Calculations on the decomposition of surface-bound MoF6 to surface-bound MoF5 and F on Mo(110) with 23.2 coadsorbed B atoms per nm² (surface cell area 1.12 nm²) with RPBE//rev-vdW-DF2 (remark: a ligand has nearly left the adsorbed molecule; only an estimate, as no saddle converged) yield a reverse reaction barrier with respect to separately adsorbed products of 1.14 eV.